Computed values

Task: estimate the r2SCAN+rVV10 result for the band of the O-H stretch of hydrogen-bonded OH bonded to two Al and Hf (2 modes per cell) at the reacting site after the step O-H* + Hf(MeCp)2Me(OMe) → O-Hf(MeCp)2(OMe)* + CH4 on α-Al₂O₃(0001) (hydroxylated, bridging OH: 15.3 nm⁻²) (1.4 nm² cell) (remark: such values missed their lab check in r2SCAN+rVV10; the product may have lower forms).
Answer: intensity-weighted mean harmonic frequency 3455 cm-1 and vibrational wavenumber in the harmonic approximation with hydrogen exchanged for deuterium 2515 cm-1